[rev-vdW-DF2] LiNOSi (100) [Pca2₁], d_slab = 5.2 Å (remark: doubtful: it includes the strain energy of another functional's geometry): specific surface energy = 1.58 J m-2
[DFT-PBEsol] CrFeTe2 [P-3m1], (11-20) surface, 6.0 Å film: specific surface energy = 0.95 J m-2
[r2SCAN+rVV10] CoRe₃ (101̄0) [P6₃/mmc], d_slab = 9.2 Å: specific surface energy = 3.85 J m-2
[MACE-MPA-0 (machine-learned potential)] delafossite CuInO₂ (101̄0) [R3̄m], d_slab = 5.8 Å: specific surface energy = 1.12 J m-2
[DFT-r2SCAN] Au₂La (101̄1) [P6/mmm], d_slab = 5.4 Å: specific surface energy = 0.81 J m-2
[PBE+D4] AlAsBBi (112̄0) [R3m], d_slab = 3.9 Å (remark: doubtful: it includes the strain energy of another functional's geometry): specific surface energy = 0.77 J m-2
[DFT-PBE] alumotantite (AlO₄Ta), (010) surface plane, d_slab = 11.4 Å: specific surface energy = 1.14 J m-2
[DFT-PBEsol] ordered Hf₀.₅Zr₀.₅O₂ (010) [Pmmn], d_slab = 7.2 Å (remark: doubtful: it includes the strain energy of another functional's geometry): specific surface energy = 1.10 J m-2
[DFT-PBE] ordered Mg₀.₅Zn₀.₅O (010) [Cmmm], d_slab = 11.8 Å: specific surface energy = 3.05 J m-2
[MEAM (force field)] CoPt (001) [P2/m], d_slab = 12.9 Å: specific surface energy = 1.97 J m-2
[DFT (LDA)] IrO₄W (001) [P2₁/c], d_slab = 7.8 Å (remark: doubtful: it includes the strain energy of another functional's geometry): specific surface energy = 1.86 J m-2
[revTPSS] zincblende AsGa (110), d_slab = 6.0 Å (remark: doubtful: it includes the strain energy of another functional's geometry): specific surface energy = 0.65 J m-2 [experiment: surface energy 0.73 J/m² (single crystal, (110) face, indentation bend fracture)]
[DFT-PBEsol] NiPdSi₂ (010) [Pmn2₁], d_slab = 16.1 Å: specific surface energy = 1.96 J m-2
[DFT (LDA)] GaInO₃ (0001) [R3̄], d_slab = 9.4 Å (remark: doubtful: it includes the strain energy of another functional's geometry): specific surface energy = 1.35 J m-2
[DFT-r2SCAN] Ge₂Si₂TaTi (110) [F222], d_slab = 8.4 Å (remark: doubtful: it includes the strain energy of another functional's geometry): specific surface energy = 2.17 J m-2
[DFT (LDA)] hexagonal CdTe (101̄0), d_slab = 7.9 Å (remark: doubtful: it includes the strain energy of another functional's geometry): specific surface energy = 0.31 J m-2
[DFT-r2SCAN] CHf₂N₃Ti₂ (112̄0) [R3̄m], d_slab = 4.7 Å (remark: doubtful: it includes the strain energy of another functional's geometry): specific surface energy = 3.30 J m-2
[DFT-PBEsol] M'-O₄TaY (010), d_slab = 11.1 Å (remark: doubtful: it includes the strain energy of another functional's geometry): specific surface energy = 0.75 J m-2
[DFT-r2SCAN] ordered Mg₀.₅Cd₀.₅Se (112̄0) [R3m], d_slab = 6.5 Å: specific surface energy = 0.48 J m-2
[DFT-PBEsol] PbSc₃ (100) [I4/mmm], d_slab = 4.3 Å: specific surface energy = 1.20 J m-2
[PET-OMat-S (machine-learned potential)] ordered Si₀.₅Ge₀.₅O₂ (100) [P2₁], d_slab = 13.2 Å: specific surface energy = 1.49 J m-2
[TPSS] ordered Ga₀.₇₅Al₀.₂₅As (112̄0) [P3m1], d_slab = 10.0 Å (remark: doubtful: it includes the strain energy of another functional's geometry): specific surface energy = 0.52 J m-2
[DFT-PBE] AgTaS3 [Cmcm], (110) surface, 6.6 Å film: specific surface energy = 0.67 J m-2
[r2SCAN+rVV10] O₄SiTi (100) [Cmmm], d_slab = 12.6 Å (remark: doubtful: it includes the strain energy of another functional's geometry): specific surface energy = 1.11 J m-2